Zirconium substituting for lanthanum (Zr<sub>La</sub>) in La<sub>2</sub>Ir<sub>3</sub>CoSi<sub>4</sub> (space group P-4m2) (on 1 of 6 sublattice sites) was studied in r2SCAN+rVV10, where its density of states within about 0.4 eV of the Fermi level equals 0.432 states/eV per atom.